Calculated properties

According to r²SCAN, MgNi3O7 (P-1) has a mean atomic volume of 9 Å^3/atom.

According to r²SCAN+U, MnRh₂O₄ (Fd-3m) has a mean atomic volume of 11 Å^3/atom.